Relaxed structures from a DFT study of ZrCp(NMe2)3 adsorbed on bare Mo(110)

They can include metastable forms and reference structures, such as a clean host or a free molecule. Learned potentials proposed many of the starting structures, and made any amorphous part.

A slab (C11H23Mo64N3Zr), relaxed in r2SCAN+rVV10 with the first 32 atoms held:
102
Lattice="10.8912 0 0 -3.6304 10.2683 0 0 0 31" pbc="T T F"
Mo 0.908 1.284 5
Mo 3.63 1.284 5
Mo 6.353 1.284 5
Mo 9.076 1.284 5
Mo 0 3.851 5
Mo 2.723 3.851 5
Mo 5.446 3.851 5
Mo 8.168 3.851 5
Mo -0.908 6.418 5
Mo 1.815 6.418 5
Mo 4.538 6.418 5
Mo 7.261 6.418 5
Mo -1.815 8.985 5
Mo 0.908 8.985 5
Mo 3.63 8.985 5
Mo 6.353 8.985 5
Mo 0 0 7.223
Mo 2.723 0 7.223
Mo 5.446 0 7.223
Mo 8.168 0 7.223
Mo -0.908 2.567 7.223
Mo 1.815 2.567 7.223
Mo 4.538 2.567 7.223
Mo 7.261 2.567 7.223
Mo -1.815 5.134 7.223
Mo 0.908 5.134 7.223
Mo 3.63 5.134 7.223
Mo 6.353 5.134 7.223
Mo -2.723 7.701 7.223
Mo 0 7.701 7.223
Mo 2.723 7.701 7.223
Mo 5.446 7.701 7.223
Mo 8.164 3.855 9.438
Mo -0.906 6.416 9.442
Mo 0.902 8.987 9.441
Mo 6.325 9.004 9.448
Mo 0.907 1.28 9.451
Mo 3.635 1.282 9.454
Mo 6.376 1.266 9.464
Mo 9.094 1.267 9.465
Mo 5.449 3.845 9.452
Mo -0.002 3.851 9.45
Mo 2.718 3.853 9.457
Mo 1.813 6.419 9.45
Mo 4.541 6.419 9.45
Mo 7.242 6.436 9.465
Mo -1.839 8.996 9.467
Mo 3.651 8.973 9.465
Mo -0.896 2.595 11.544
Mo 2.697 7.681 11.547
Mo 8.154 7.713 11.541
Mo 1.827 2.565 11.573
Mo 4.519 2.578 11.577
Mo 7.252 2.59 11.567
Mo -1.786 5.147 11.566
Mo 0.889 5.147 11.587
Mo 3.632 5.122 11.57
Mo 6.377 5.13 11.566
Mo -0.004 7.673 11.571
Mo -0.896 10.249 11.569
Mo 1.787 10.267 11.569
Mo 10.872 0.029 11.797
Mo 5.405 7.709 11.792
Mo 4.583 10.231 11.777
H 5.493 0.428 13.73
H 6.861 2.379 13.675
H 6.51 5.327 13.831
N 7.623 0.395 13.912
H -1.065 10.033 13.893
N 0.458 0.105 14.029
H 1.511 1.949 14.007
H 4.129 5.597 14.025
N 5.508 7.211 14.008
H 8.628 2.26 14.068
H 7.575 6.719 14.149
H 2.582 9.091 14.136
C 7.652 1.812 14.249
H -2.034 8.583 14.223
H -0.226 2.106 14.317
H 3.394 7.185 14.289
C 2.678 10.164 14.298
C 6.592 6.303 14.374
C -1.966 9.652 14.431
C 0.645 1.478 14.511
C 4.278 6.583 14.506
Zr 5.755 9.394 14.453
H 6.066 0.121 15.347
H 7.363 2.009 15.29
H 6.553 6.018 15.434
H -1.742 9.806 15.496
H 0.868 1.493 15.586
H 4.33 6.401 15.589
H 7.58 0.702 16.749
H 3.618 8.32 16.688
C 4.563 8.84 16.724
C 4.739 10.237 16.75
C 9.744 0.246 16.823
C 5.844 8.249 16.825
H 10.181 1.229 16.888
H 6.05 7.194 16.892
C 6.802 9.276 16.874
H -3.025 9.139 16.986
